{"compound": "MgVF6", "space_group": "R-3", "system": "neutral Mg vacancy, 32-atom cell", "method": "DFT-r2SCAN", "remark": "doubtful: the run may have ended in a false, metastable or unconverged electronic or spin state", "mean density of states in a window of roughly ±0.4 eV centred on E_F [states/eV per atom]": 0.232}
{"compound": "dinickel boride", "space_group": "No. 140", "method": "DFT-r2SCAN", "mean density of states in a window of roughly ±0.4 eV centred on E_F [states/eV per atom]": 0.611}
{"compound": "TaTiW2Mo2 intermetallic", "space_group": "No. 139", "method": "DFT-PBEsol", "mean density of states in a window of roughly ±0.4 eV centred on E_F [states/eV per atom]": 0.776, "isotropic shear modulus μ (Hill approximation) [GPa]": 86.64, "Hill-averaged Young's modulus [GPa]": 233.3, "maximum phonon frequency at Γ (simulation cell) [1/cm]": 295.5, "excess enthalpy over a mechanical mixture of P4/mmm TaW3Mo2 and P4/mmm TaTi3Mo2 [meV per atom]": -50.42, "Voigt-Reuss-Hill Poisson ratio ν_VRH": 0.347}
{"compound": "SrY2Sn9 intermetallic", "space_group": "No. 123", "system": "Hf replacing Y (HfY), 1-in-4 replacement", "method": "rev-vdW-DF2", "mean density of states in a window of roughly ±0.4 eV centred on E_F [states/eV per atom]": 0.524}
{"compound": "Cr8Sn", "space_group": "I4/mmm", "method": "DFT-r2SCAN", "mean density of states in a window of roughly ±0.4 eV centred on E_F [states/eV per atom]": 0.691}
{"compound": "Sr3Ni3Ga4 intermetallic", "space_group": "No. 160", "method": "DFT-HSE06", "remark": "doubtful: the average over energy may be far from the value at the Fermi level itself, and can even change the other way", "mean density of states in a window of roughly ±0.4 eV centred on E_F [states/eV per atom]": 0.296}
{"compound": "Ti2Co2Cu2GaAl", "space_group": "No. 115", "method": "DFT-HSE06", "mean density of states in a window of roughly ±0.4 eV centred on E_F [states/eV per atom]": 0.611}
{"compound": "BaMg6Ga4", "space_group": "P-6m2", "method": "r2SCAN+SOC", "mean density of states in a window of roughly ±0.4 eV centred on E_F [states/eV per atom]": 0.297}
{"compound": "LaYNi2Ge4 (lanthanum yttrium nickel germanide)", "space_group": "No. 5", "system": "As replacing Ge (AsGe) (site 1 of 4), 1-in-16 replacement", "method": "DFT (LDA)", "mean density of states in a window of roughly ±0.4 eV centred on E_F [states/eV per atom]": 0.428}
{"compound": "Mg9Si5", "space_group": "P63/m", "system": "Hf substituting for Mg (11-fold site), 1 in 18", "method": "mBEEF", "mean density of states in a window of roughly ±0.4 eV centred on E_F [states/eV per atom]": 0.235}
{"compound": "TiIrAu intermetallic", "space_group": "No. 12", "method": "SOGGA", "mean density of states in a window of roughly ±0.4 eV centred on E_F [states/eV per atom]": 0.604}
{"compound": "Y5Co2Cu intermetallic", "space_group": "No. 69", "system": "neutral B in an interstitial position (B_i), 32-atom supercell", "method": "DFT-PBEsol", "remark": "doubtful: it relaxed to a cell whose proportions differ from the given one's by over 8%", "mean density of states in a window of roughly ±0.4 eV centred on E_F [states/eV per atom]": 1.022}
{"compound": "ZrTiSn intermetallic", "space_group": "No. 189", "method": "DFT-r2SCAN", "mean density of states in a window of roughly ±0.4 eV centred on E_F [states/eV per atom]": 0.689}
{"compound": "ZrTi2N4", "space_group": "Cmcm", "system": "C substituting for N (next to 2 Ti and 2 Zr), 1 in 24", "method": "DFT-r2SCAN", "mean density of states in a window of roughly ±0.4 eV centred on E_F [states/eV per atom]": 0.143}
{"compound": "Pt5AlSn intermetallic", "space_group": "No. 123", "method": "PBEsol+SOC", "mean density of states in a window of roughly ±0.4 eV centred on E_F [states/eV per atom]": 0.513}
{"compound": "TaNb2ReS8 (tantalum niobium rhenium sulfide)", "space_group": "No. 44", "method": "BEEF-vdW", "mean density of states in a window of roughly ±0.4 eV centred on E_F [states/eV per atom]": 0.398}
{"compound": "Cr2Ir intermetallic", "space_group": "No. 227", "method": "HSEsol", "mean density of states in a window of roughly ±0.4 eV centred on E_F [states/eV per atom]": 0.512}
{"compound": "Ge7Si4C3", "space_group": "No. 160", "system": "neutral Si vacancy (VSi) (site 2 of 4), 42-atom supercell", "method": "DFT-r2SCAN", "mean density of states in a window of roughly ±0.4 eV centred on E_F [states/eV per atom]": 0.141}
{"compound": "ordered Ta2.5Nb0.5Rh", "space_group": "No. 115", "system": "neutral Ta vacancy (VTa) (site 1 of 2), 32-atom supercell", "method": "r2SCAN+SOC", "mean density of states in a window of roughly ±0.4 eV centred on E_F [states/eV per atom]": 0.705}
{"compound": "FeAl6 intermetallic", "space_group": "No. 63", "system": "As replacing Al (AsAl) (site 3 of 3), 1-in-24 replacement", "method": "DFT-HSE06", "mean density of states in a window of roughly ±0.4 eV centred on E_F [states/eV per atom]": 0.284}
{"compound": "LaGa2SiGe", "space_group": "No. 156", "method": "DFT-r2SCAN", "mean density of states in a window of roughly ±0.4 eV centred on E_F [states/eV per atom]": 0.322, "excess enthalpy over a mechanical mixture of P-3m1 LaGa2Ge2 and P-3m1 LaGa2Si2 [meV per atom]": -0.864}
{"compound": "Ca4MgAg intermetallic", "space_group": "No. 123", "system": "Au replacing Ag (AuAg), 1-in-4 replacement", "method": "DFT-r2SCAN", "mean density of states in a window of roughly ±0.4 eV centred on E_F [states/eV per atom]": 0.840}
{"compound": "Cs2PdCuCl6 (cesium palladium copper chloride)", "space_group": "No. 139", "system": "I replacing Cl (ICl) (next to 1 Cu), 1-in-24 replacement", "method": "DFT-HSE06", "mean density of states in a window of roughly ±0.4 eV centred on E_F [states/eV per atom]": 0.186}
{"compound": "Nb3Si2 (niobium silicide)", "space_group": "No. 127", "method": "DFT-HSE06", "mean density of states in a window of roughly ±0.4 eV centred on E_F [states/eV per atom]": 0.448}